* TiN(111) with a full layer of O on the sites of the next N layer and H on one O in three, band of the Mo-Cl stretch of Cl bonded to Mo (mixed with the motion of the slab's own bonds; one mode per cell) at the reacting site after the step O-H* + MoO2Cl2 → O-MoO2Cl* + HCl, 0.9 nm² surface cell: DFT (PBEsol) (remark: an idealized termination; the product may have lower forms) bond length averaged over the stretching bonds 2.239 angstrom
* HNMe2 adsorbed on hydroxylated MgO(111), with 13.1 bridging OH per nm², coverage 1.09 × 10¹⁴ cm⁻², molecular state: HSE06-D3//r2SCAN+rVV10 (remark: not checked against measurements) E_ads (negative for stable adsorption) -0.50 eV
* wurtzite GaN (P63mc), Ca on Ga's site next to interstitial Li, charge +1, spin 1/2, about Cs symmetry, nucleus: Ga with 4 N at 1.92 to 1.96 Å, 1.96 Å from the atom with the most spin, mean of 2 alike: r2SCAN on HSE06 geometries (remark: the isotropic part lacks core polarization; in a test radical the isotropic part was over 25% off the all-electron value) ⁶⁹Ga isotropic hyperfine coupling -85.4 MHz, dipolar hyperfine coupling T(⁶⁹Ga) (A∥ = A_iso + 2T) -2.13 MHz
* reactant complex of the gas-phase ligand exchange Ru(CH2CHCH2)2(cod) + Al(CH3)3 → Ru(CH2CHCH2)(CH3)(cod) + Al(CH2CHCH2)(CH3)2, singlet; cod: 1,5-cyclooctadiene: ωB97M-V//ωB97X-D3(BJ) (remark: not checked against measurements) H − H(separated reactants) at 298 K -34.8 kJ/mol